Simulation summary

Task: estimate the r2SCAN meta-GGA result for HfThSi2O8 in I-4m2.
Answer: lattice parameter a 6.889 Å, lattice parameter c 6.127 Å, mass density 6.792 g/cm³, average nearest-neighbor distance 1.737 Å and closest atom–atom distance 1.625 Å

Q: What does PBE+D3(BJ) give for F substituting for O in α-SnO in P4/nmm (1 in 16)?
A: The lattice parameter a is 3.837 Å, the lattice parameter c is 4.685 Å, the ⟨d$_{NN}$⟩ (dopant site, 4-fold coordination) is 2.398 Å and the relative variation of the volume per atom is -1.175 %.

Q: What does GGA-PBEsol give for rutile TiO$_2$?
A: The lattice parameter a is 4.595 Å, the lattice parameter c is 2.942 Å, the mass density is 4.270 g/cm³, the average nearest-neighbor distance is 1.944 Å and the average distance from Ti to its 6 nearest neighbors is 1.955 Å.
When TiO2 (P42/mnm) is measured, a = 4.594, c = 2.958 Å (rutile, 298 K) and the density is 4.25 g/cm³ (rutile).

Task: estimate the DFT-LDA result for a substitutional nitrogen impurity at the carbon site in wurtzite SiC (on 1 of 18 sublattice sites).
Answer: lattice parameter a 3.057 Å, lattice parameter c 4.993 Å, ⟨d$_{NN}$⟩ (dopant site, 4-fold coordination) 1.894 Å and relative variation of the volume per atom -0.412 %